When NbH (I4/mmm) (-0.75% biaxial strain in the (001) plane) is calculated with DFT (r2SCAN), the strain normal to the (001) plane is 0.823 %.